decomposition step of surface-bound cyclic C(CHCH)CH(O)CHCHCHCH to cyclic C(CHC)CH(O)CHCHCHCH plus adsorbed H on Ru(10-11) by rev-vdW-DF2 => C-H bond length in the transition state (breaking bond) 1.51 Å, modulus of the imaginary harmonic frequency of the transition structure on a rigid slab 783 1/cm, q_ads(TS), net Bader charge -1.38 e, ZPE correction to E_a,fwd -0.11 eV
α-cristobalite SiO2(101) with 4.9 single silanols per nm², reaction O-H* + Si(nPr)Cl3 → O-SiCl3* + C3H8 (first ligand exchange), 1.63 nm² cell by ωB97M-V//r²SCAN+rVV10 (remark: not checked against measurements) => reactant adsorption energy (negative if bound) -0.63 eV, E(separated products) − E(separated reactants) -1.26 eV, E_rxn at the most stable site found (separated products vs. separated reactants) -1.34 eV, reaction energy to the adsorbed product state, referenced to the separated reactants, before desorption -1.60 eV, desorption energy E_des (gaseous product) 0.34 eV
amorphous indium gallium zinc oxide with an atomic ratio of In:Ga:Zn = 2:2:1, mean spectrum of 8 random O atoms, melt-quench model no. 2, without defects, 1 eV smearing, energy calibration from the experimental ZnO peak position by r²SCAN with half a core hole (remark: such values missed their lab check; a learned potential made the glass) => O K-edge absorption onset at a cross section of 0.25 Mb 531.66 eV, spectral centroid E_c of the oxygen K-edge absorption in the range 528 to 548 eV 538.65 eV, oxygen K-shell absorption peak energy E_p (only peak) 538.7 eV
monoclinic zirconium(IV) oxide, Si incorporated on the Zr sublattice, charge 0, C1 symmetry, local vibrational mode: the 3rd highest of 3 by RPBE at r²SCAN's lattice (remark: its lab check passed, but had no case like this; the structure may be metastable in r2SCAN; may lie within the host's longitudinal optical band) => vibrational frequency in the harmonic approximation 799 1/cm
nickel monoaluminide [Pm-3m], Ge incorporated on the Al sublattice by RPBE + defect scattering theory (remark: not checked against measurements) => residual resistivity per atomic percent in the dilute limit 0.690 μΩ cm per at.%
[Ni(C₆H₅O₃)(H₂O)₄]+ (solvent: water), octahedral, triplet, ligand bound by 1 carbonyl O and 1 phenolic O; ligand, in any protonation state: maltolate by ωB97M-V/SMD//B3LYP-D4 with no outer waters => Wiberg bond order from Ni to the ligand's phenolic O 0.23, Wiberg bond order from Ni to the ligand's carbonyl O 0.19, Wiberg index of the nickel–water bond 0.15
wz-AlN containing compensating V_cation (2.08% of cation sites) and V_N (2.08% of N sites), no applied stress or strain, Al₄₇N₄₇ cell, mono-domain by HSE06 => stiffness tensor element c11 371 GPa, stiffness tensor element c12 135 GPa, stiffness tensor element c13 104 GPa, stiffness tensor element c33 339 GPa, stiffness tensor element c44 113 GPa
LuNi₂Al₃ [P6/mmm], DFT-r2SCAN optimised crystal structure by HSE06 + Boltzmann transport with a constant mean free path (remark: not checked against measurements) => three-axis-averaged transverse orbital Δρ/ρ(0) at Bℓ = 100 T nm (ℓ the mean free path) 5.2 %, three-axis-averaged transverse orbital Δρ/ρ(0) at Bℓ = 1000 T nm (ℓ the mean free path) 100 %, three-axis-averaged longitudinal orbital magnetoresistance at Bλ = 100 T·nm 2.3 %, three-axis-averaged longitudinal orbital magnetoresistance at Bλ = 1000 T·nm 29 %
H₂O on the aminated (001) surface of monoclinic HfO₂, carrying 3.8 bridging NH₂ and 3.8 bridging OH groups per nm², coverage 0.95 per nm², reacted: split into OH (on Hf) and H (on N), 1 O-H bond opened by HSE06-D3//r²SCAN+rVV10 (remark: not checked against measurements; the surface is metastable, as it has a lower form; other products may be lower) => energy of reactive adsorption from the gas phase, negative for exothermic adsorption -1.47 eV
a free-standing (101) film of 6 cation layers cut from tetragonal (P42/nmc) HfO2, indexed on a 3.6 × 3.6 × 5.2 Å cell, bare, doped with 2 Sc for Hf and 1 O vacancy per 45 Å² cell, dopants in the outermost cation layer by r²SCAN on r²SCAN+rVV10 geometries (remark: not checked against measurements; includes the doped film's leaving its phase) => solution energy (taking up bixbyite Sc2O3 and giving off monoclinic HfO2) -0.702 eV per Sc, ΔE_vac(doped) − ΔE_vac(undoped) with ΔE_vac taken as dopant-side face minus far face 1.98 eV
Ga-doped wurtzite Al₀.₆₇Sc₀.₃₃N with Ga on 50% of cation sites, fully relaxed, one Ga₂₄Sc₁₆Al₈N₄₈ SQS, lowest unconstrained polarization switching pathway found for 48 f.u. by r²SCAN+rVV10 => saddle-point volume per cation site 24.48 Å³, c/a at the transition state 1.568, calculated bandgap (at the transition state) 2.92 eV
hafnium metal [P6₃/mmc], interstitial N (Nᵢ) diffusion, along the slowest axis, only weakly anisotropic by r²SCAN + harmonic transition-state theory (remark: this method missed its lab check on diffusivities) => base-10 logarithm of the diffusivity D (m²/s) at 100 °C -43.9, base-10 logarithm of the diffusivity D (m²/s) at 400 °C -27.0, base-10 logarithm of the diffusivity D (m²/s) at 800 °C -19.2, diffusion activation energy Q (from the slope of the Arrhenius plot at 400 °C) 2.80 eV, log₁₀ of the diffusivity prefactor in m²/s at 400 °C -6.1